Calculated properties

formula & system & theory & shortest Ta(adsorbate)-Cu(surface) bond length [Å] & shortest Br(adsorbate)-Cu(surface) bond length [Å] & largest change in d(Br–Ta) from the free to the adsorbed molecule [Å] \\
\hline
TaBr$_5$ on unpassivated, bare Cu(111) & non-dissociative adsorption, θ = 1.14 nm⁻² & r²SCAN+rVV10 & 2.52 & 2.51 & 0.242 \\